First-principles data

1. tetragonal Sr$_2$Co$_2$N$_3$ (P$\bar{4}$m2): r2SCAN meta-GGA formation energy per atom -0.46 eV/atom
2. Nb2N3 (Pnma), (201) surface: r2SCAN meta-GGA γ$_{surf}$ 1.89 J/m^2
3. tetragonal MnSi (P4/mmm): r2SCAN meta-GGA modulus of rigidity (G) 42 GPa, elastic modulus 115 GPa
4. monoclinic NiTi$_7$N$_8$ (P2$_1$/m): r2SCAN meta-GGA theoretical density 5.29 g/cm³, ΔE vs. competing phases 67 meV per atom, cohesive energy of the solid 6.41 eV/atom, DOS(E$_F$) 0.34 per eV per atom
5. NiVTeS3 (P-1): r²SCAN+rVV10 largest atomic magnetic moment 1.30 μ_B, μ$_{0M}$ 0.13 T, magnitude of the spin polarization at the Fermi level 42 %
6. AsF5MnSr3 (R-3m): LDA+U spin-spiral wavenumber q (generalised Bloch theorem) 244 ° per nm
7. Y5Sb3O14 (Pm): HSE06 hybrid DFT calculated bandgap energy 3.76 eV
8. hexagonal CrB$_5$ (P$\bar{6}$m2): r2SCAN meta-GGA cell volume per atom 7.6 Å³/atom
9. trigonal Y$_6$Co$_{13}$Cu$_5$ (P$\bar{3}$m1): r2SCAN meta-GGA cell volume per atom 14.8 Å³/atom
10. trigonal LuAg$_3$Br$_6$ (P321): r²SCAN+rVV10 formation energy per atom -1.06 eV/atom
11. monoclinic PrH$_3$ (C2/m), (621) surface: DFT (PBEsol) γ$_{surf}$ 0.89 J/m^2
12. rhombohedral Y$_4$Co$_3$TiO$_{14}$ (R$\bar{3}$m): r²SCAN+U (remark: the magnetic order is undecided) net magnetization 0.05 μB per atom
13. trigonal Zr$_3$N (P$\bar{3}$1m), (2$\bar{1}$$\bar{1}$1) surface: r2SCAN meta-GGA work function φ 3.69 eV
14. monoclinic Os$_4$Sb (P2$_1$/m), no spin: r2SCAN meta-GGA cell volume per atom 18.5 Å³/atom
15. orthorhombic CdFe$_4$V$_2$O$_{12}$ (Cmce): r²SCAN+U spin-spiral energy gain over the lowest collinear state 15.5 meV per magnetic atom, real-space periodicity of the spiral magnetic order 11 angstrom, deviation from collinearity of the nearest mutually rotated spins in the spin spiral 69 °, magnitude of the spin-spiral wave vector q 337 ° per nm
16. monoclinic Fe$_2$Ni$_2$PdAs$_4$ (Cm): r²SCAN+rVV10 cell volume per atom 15.0 Å³/atom
17. Mg2MnWN4 (Pmma): r2SCAN meta-GGA calculated smallest valence-to-conduction band separation at the same k-point 0.30 eV
18. monoclinic SrCaAlAsO$_6$ (Cm), (021) surface: r2SCAN meta-GGA (remark: may be polar) γ$_{surf}$ 1.26 J/m^2
19. cubic Fr$_2$AgInF$_6$ (Fm$\bar{3}$m): r²SCANh calculated bandgap energy 3.77 eV
20. cubic Ni$_3$AlH (Pm$\bar{3}$m): r2SCAN meta-GGA modulus of rigidity (G) 104 GPa, elastic modulus 268 GPa
21. monoclinic CoF$_4$ (P2$_1$/c): r²SCAN+U formation energy per atom -1.69 eV/atom
22. monoclinic ZrTiO$_4$ (P2$_1$/c): r2SCAN meta-GGA formation energy per atom -3.50 eV/atom [observed: ZrTiO4 (Pbcn): formation enthalpy -2024.1 kJ/mol (298 K)]
23. tetragonal Mg$_2$Nb$_3$W$_5$ (P4/nmm): r2SCAN meta-GGA formation energy per atom -0.03 eV/atom
24. TiMnP (Pnma): r2SCAN meta-GGA formation energy per atom -1.06 eV/atom